{"compound": "the reaction Ta((CH3)3CN)(N(CH3)2)2(NH)* → Ta((CH3)3CN)(N(CH3)2)2N* + H* on N-terminated ε-TaN(10-11)", "method": "RPBE//rev-vdW-DF2", "remark": "this method puts whole depositions too far uphill", "reaction energy (each species adsorbed separately) [eV]": -0.84}
{"compound": "cleavage of bromine from surface-bound SiBr3Cl, with SiBr2Cl and Br both staying adsorbed, on NbSi2(10-12) terminated by silicon", "method": "RPBE//rev-vdW-DF2", "remark": "not checked against measurements", "reaction energy (each species adsorbed separately) [eV]": -0.94}